Computed values

Q: What does r²SCAN+rVV10 give for a 2D sheet of stannous sulfate [Pnma] (2L)?
A: The calculated energy gap is 4.23 eV.

Q: What does LDA give for a (110)-oriented L21 MnFe₂Si surface (7.7-Å-thick slab)?
A: The surface energy γ is 2.84 J m⁻².

Task: estimate the rVV10+U result for CdZnNbVO₇ [P1].
Answer: calculated energy gap 3.06 eV

Task: estimate the r²SCAN result for a neutral vacancy on the C sublattice in tantalum monocarbide [I4/mmm] (-1.6% biaxial strain in the (001) plane, 32-atom supercell).
Answer: density of electronic states g(E) within roughly 0.4 eV on either side of the Fermi level 0.302 states/eV per atom

Q: What does PBE+D3(BJ) give for a 2D sheet of VAsBr [P3m1] (2L) (remark: doubtful)?
A: The WF is 3.79 eV.

Task: estimate the PBE result for a (110)-oriented CsCl-type iron rhodium surface (12.8-Å-thick slab).
Answer: WF 4.76 eV

Task: estimate the PET-OMat-S (machine-learned potential) result for a neutral vacancy on the Ni sublattice in TiNiSi₂ [P4/mmm] (32-atom supercell, referenced to the pure elements).
Answer: defect formation energy 0.91 eV

Q: What does PBE give for a substitutional Bi impurity at the W site (next to 3 S and 3 Se) in W₂S₃Se [P3m1] (1/8 substitution)?
A: The calculated ε(lowest unoccupied) − ε(highest occupied) is 0.000 eV.

Task: estimate the MACE-MPA-0 (machine-learned potential) result for a (112̄0)-oriented Al₂NP surface [P3m1] (7.0-Å-thick slab).
Answer: surface energy γ 0.61 J m⁻²

Q: What does PBE give for a neutral vacancy on the Zn sublattice in Mg₃ZnS₄ [Cmmm] (32-atom supercell, referenced to the pure elements) (remark: doubtful: it includes the strain energy of another functional's geometry)?
A: The defect formation energy is 3.43 eV.

Q: What does PBE+D3(BJ) give for a 2D sheet of W₂MoS₄Se₂ [Cm] (2L) (remark: doubtful)?
A: The conduction band minimum below the vacuum level is 4.45 eV.

Task: estimate the r²SCAN result for Ba₄SnPb₃S₈ [P1].
Answer: volume per atom 30.8 Å³/atom

Q: What does AM05 give for Ca substituting for La in rock-salt LaP [Fm-3m] (1 in 16) (remark: doubtful)?
A: The density of electronic states g(E) within roughly 0.4 eV on either side of the Fermi level is 0.242 states/eV per atom.

Task: estimate the PBE result for MnFeB₈ [P2/m].
Answer: lattice parameter a 4.559 angstrom, b lattice parameter 2.983 angstrom, unit-cell edge length c 5.307 angstrom, density ρ 4.539 g/cm³, average distance from each atom to its closest neighbor 1.768 angstrom and conventional unit-cell parameter β 90.07 degrees

Task: estimate the PBEsol result for WP [P-6m2].
Answer: density of electronic states g(E) within roughly 0.4 eV on either side of the Fermi level 0.372 states/eV per atom

Task: estimate the LDA result for a 2D sheet of indium monotelluride [R3m] (3L) (remark: doubtful).
Answer: conduction band minimum below the vacuum level 4.58 eV